Crystal	System	Functional	Remark	Result
clean copper (111) surface	reaction Ru(EtCp)2 → C14H17Ru* + H* (by C-H scission; Ru(EtCp)2 = bis(ethylcyclopentadienyl)ruthenium) at a full inhibitor layer of isopropanol (bound by iPrOH → C3H7O* + ½ H2; 3.4 per nm²), less one molecule per cell,, 1.48 nm² surface unit cell, gas-phase pressure of 10 Pa	transition-state theory on rev-vdW-DF2//r2SCAN+rVV10	not checked against measurements; assumes that the H is carried off; the inhibitors move aside, over an unknown barrier; with estimated vibrations	log10 of the net rate per site in s⁻¹, ignoring competing reactions (150 °C) -6.8; log10 of the net rate per site in s⁻¹, ignoring competing reactions (250 °C) -5.6; log10 of the net rate per site in s⁻¹, ignoring competing reactions (350 °C) -4.7
clean tungsten (110) surface	inhibitor layer of pinacolborane (bound by HBpin → BC6H12O2* + ½ H2), cell footprint 1.48 nm²	optB88-vdW//r2SCAN+rVV10	r2SCAN+rVV10 missed its lab check on layers' densities and losses	saturation coverage (until sites run out or further molecules gain over 1.6 eV less than the first) 2.7 molecules per nm²
clean ruthenium (0001) surface	reaction Hf(NMe2)4 → C8H23HfN4* + H* (by C-H scission; Hf(NMe2)4 = tetrakis(dimethylamido)hafnium) at a full inhibitor layer of benzenethiol (bound by PhSH → C6H5S* + ½ H2; 1.9 per nm²), less one molecule per cell,, 1.57 nm² surface unit cell, gas-phase pressure of 10 Pa	transition-state theory on r2SCAN+rVV10	not checked against measurements; with estimated vibrations	Arrhenius activation energy of the reaction from the adsorbed state (250 °C) 0.44 eV; log10 of the prefactor of the reaction from the adsorbed state in s⁻¹ (250 °C) 13.1; log10 of the rate constant of the reaction from the adsorbed state in s⁻¹ (250 °C) 8.9; log10 of the reverse rate constant in s⁻¹ (250 °C) 6.1; log10 of the reaction probability per collision (250 °C) 0.0
amorphous HfO₂ with 6.7 OH/nm²	H2O adsorbed on a full inhibitor layer of methanethiol (bound by MeSH + OH* → CH3S* + H2O; 3.3 per nm²), cell footprint 1.19 nm²	rev-vdW-DF2//r2SCAN+rVV10	r2SCAN+rVV10 missed its lab check on layers' densities and losses; one patch of a glass that a learned potential made	molecular adsorption energy (negative if bound) -0.42 eV
Mo native oxide, modeled as a-MoO₃ with 4.1 OH/nm²	reaction Ru(EtCp)2 → C14H17Ru* + H* (by C-H scission, and then H2O leaves to the gas; Ru(EtCp)2 = bis(ethylcyclopentadienyl)ruthenium) at a full inhibitor layer of 3-hexyne (bound by hexyne + H* → C6H11*; 2.7 per nm²), less one molecule per cell,, 1.46 nm² surface unit cell, gas-phase pressure of 10 Pa	transition-state theory on rev-vdW-DF2//r2SCAN+rVV10	not checked against measurements; from a constrained structure, not a true saddle; its electronic state is in doubt; one patch of a glass that a learned potential made; with estimated vibrations	Arrhenius activation energy of the reaction from the adsorbed state (250 °C) 1.30 eV; log10 of the rate constant of the reaction from the adsorbed state in s⁻¹ (250 °C) 1.1; log10 of the reverse rate constant in s⁻¹ (250 °C) 5.4; log10 of the reaction probability per collision (250 °C) -11.3
bare cubic TaN(100), distorted	acetylacetone (enol) adsorbed, 1.54 nm² cell	r2SCAN+rVV10	a structure isn't fully relaxed; the ideal slab's distortion is peculiar to this cell	change in the cell's dipole moment on adsorption (positive if its positive end points outward) 0.11 e Å; change in work function on adsorption -0.09 eV; zero-point correction to the adsorption energy 0.03 eV; harmonic entropy of adsorption (250 °C, 1 bar) -231 J/(mol K)
amorphous SiO2 with 4.1 OH per nm²	reaction O-[C3H9Si]* + Si(OH)(OtBu)3 → O-Si(OtBu)3* + [C3H9Si]OH (Si(OH)(OtBu)3 = tris(tert-butoxy)(hydroxy)silane) at a full inhibitor layer of (dimethylamino)trimethylsilane (bound by SiMe3(NMe2) + H* → SiC3H9* + C2H7N; 2.8 per nm²), less one molecule per cell,, 1.45 nm² cell	optB88-vdW//r2SCAN+rVV10	not checked against measurements; a higher saddle may lie on the way; one patch of a glass that a learned potential made; the slab has a lower form	transition-state energy (relative to the separated reactants) 2.12 eV; activation barrier (from the adsorbed state) 3.42 eV
hydroxylated monoclinic ZrO2(-111), with 4.5 bridging OH per nm²	reaction Ru(C6H6)(chd) → Ru(C6H6)* + chd (Ru(C6H6)(chd) = (benzene)(1,3-cyclohexadiene)ruthenium), 1.33 nm² cell, gas at 10 Pa	transition-state theory on ωB97M-V//r2SCAN+rVV10	r2SCAN+rVV10 missed its lab check on sticking probabilities; a lower path may exist	Arrhenius activation energy of the reaction from the adsorbed state (250 °C) 2.15 eV; log10 of the rate constant of the reaction from the adsorbed state in s⁻¹ (250 °C) -7.8; log10 of the reverse rate constant in s⁻¹ (250 °C) 4.8; log10 of the reaction probability per collision (250 °C) -16.3
TiN(111) with a full O overlayer on the next-layer N sites, a third of it H-terminated, carrying O-WF₅* from WF₆ + O-H* → O-WF₅* + HF	reaction WF5* + H2 → WHF4* + HF, cell footprint 0.93 nm²	r2SCAN+rVV10	not checked against measurements	activation barrier (from the adsorbed state) 1.77 eV; transition-state energy (relative to the separated reactants) 1.67 eV; reaction energy (from the separated reactants to the adsorbed products) 1.15 eV; reaction energy (from the separated reactants to the separated products) 1.29 eV; desorption energy of the gaseous product 0.14 eV
amorphous Al₂O₃ with 7.2 OH/nm²	reaction O-[C3H9Si]* + InCp → O-In* + [C3H9Si]C5H5 (InCp = (cyclopentadienyl)indium) at a full inhibitor layer of (dimethylamino)trimethylsilane (bound by SiMe3(NMe2) + H* → SiC3H9* + C2H7N; 2.7 per nm²), less one molecule per cell,, 1.11 nm² surface unit cell, gas-phase pressure of 10 Pa	transition-state theory on rev-vdW-DF2//r2SCAN+rVV10	not checked against measurements; one patch of a glass that a learned potential made; the slab has a lower form; with estimated vibrations	log10 of the net rate per site in s⁻¹, ignoring competing reactions (150 °C) -18.9; log10 of the net rate per site in s⁻¹, ignoring competing reactions (250 °C) -15.2; log10 of the net rate per site in s⁻¹, ignoring competing reactions (350 °C) -12.7
non-crystalline RuO₂ skin on Ru(0001) carrying 3.8 OH groups per nm² (native oxide of ruthenium, modelled)	reaction O-H* + MoO2Br2 → O-MoOBr2(OH)*, cell footprint 1.57 nm²	RPBE//r2SCAN+rVV10	r2SCAN+rVV10 missed its lab check on barriers; a structure isn't fully relaxed; its electronic state is in doubt; one patch of a glass that a learned potential made; other bonds change too	transition-state energy (relative to the separated reactants) 1.38 eV
a-TiO₂ (4.1 OH/nm²) bearing O-MoO₂(acac)* formed by O-H* + MoO₂(acac)2 → O-MoO₂(acac)* + Hacac	reaction MoO2(acac)* + H2 → MoHO2* + Hacac, cell footprint 1.46 nm²	r2SCAN+rVV10	not checked against measurements; a higher saddle may lie on the way; one patch of a glass that a learned potential made; the precursor's own reaction is doubtful	activation barrier (from the adsorbed state) 1.62 eV; transition-state energy (relative to the separated reactants) 1.49 eV